DFT results

zinc-blende aluminium arsenide, Cu dopant on an Al site, charge -2 by r2SCAN (remark: such values missed their lab check; one k-point can split like atoms by about 0.3 eV) → initial-state As 3d BE shift vs. the perfect crystal (avg. of 4 atoms, 2.4 Å from defect center) -1.15 eV